{"formula": "bare W(110) slab", "case": "O atom (bonded to H and O) of intact adsorbed H2O2, adsorbate coverage of 0.88 per nm²", "xc": "RPBE ΔSCF on r²SCAN+rVV10 geometries", "remark": "its lab check passed, but had no case like this; at best metastable, as a reacted form is lower", "O 1s BE (vs. EF, one-point calibration to experiment) [eV]": 531.06}